| Formula | Space group | System | Functional | Remark | E_vac − E_CBM [eV] | experimental value |
|---|---|---|---|---|---|---|
| LaYO₃ (lanthanum yttrium oxide) | - | thin film exposing the (010) face, about 8 Å thick (on the ordered crystal's own axes) | DFT-LDA | - | 1.65 | - |
| (112̄0)-oriented ordered NaCl₀.₅Br₀.₅ surface | R3̄m, rhombohedral | 15.9 Å film | HSE06@PBE | - | 1.64 | - |
| W₂MoTe₃SSe₂ | - | 2D sheet | HSE06@PBE | doubtful | 3.21 | - |
| Pb2STe | P3m1 | (11-20) surface, 8.6 Å film | DFT-LDA | - | 4.14 | - |
| rutile SnO2 | P42/mnm | (100) surface, 4.8 Å film | DFT (PBEsol) | - | 6.19 | SnO2 (P42/mnm): electron affinity 4.8 eV |
| (112̄0)-oriented In₂AlPAs₂ surface | P3m1, trigonal | 8.4 Å film | DFT (PBE) | - | 3.95 | - |
| (112̄0)-oriented Al₃NP₂ surface | P3m1, trigonal | 5.4 Å film | PBE+D3(BJ) | - | 4.77 | - |
| (101̄0)-oriented wurtzite indium antimonide surface | - | 4.0 Å film | DFT (PBEsol) | - | 3.73 | InSb (F-43m): electron affinity 4.69 eV |